Computed values

At the PBEsol level, CdGaNO [Pca2_1, orthorhombic] shows a mean atomic volume of 13.3 A^3/atom. According to r2SCAN+D3(BJ), the titanium tungsten nitride TiWN2 [P3m1, trigonal] has a mean atomic volume of 11.8 A^3/atom. At the r2SCAN level, the Mg-Pt compound Mg4Pt3 [R-3m, rhombohedral] shows a mean atomic volume of 17.4 A^3/atom. According to HSE06, Cd8TeSe4S3 [Cm] has a mean atomic volume of 28.4 A^3/atom.